We ran r2SCAN+rVV10 on H2 on beta-Si3N4 (0001) having 6.0 NH2/nm² plus 6.0 NH/nm² (intact molecule, surface coverage 0.67 nm^-2) and found that its nearest nonbonded approach of adsorbate H to surface N is 3.13 angstrom and its largest adsorption-induced change in H-H bond length is 0.004 angstrom.
When H2 adsorbed on AlN(0001), with NH2 on three in four of the top Al atoms and NH3 on the rest (coverage 1.00 per nm², intact) is calculated with r2SCAN+rVV10 (remark: the slab has an unscreened polarization field), the nearest nonbonded approach of adsorbate H to surface N is 2.77 angstrom and the largest adsorption-induced change in H-H bond length is 0.004 angstrom.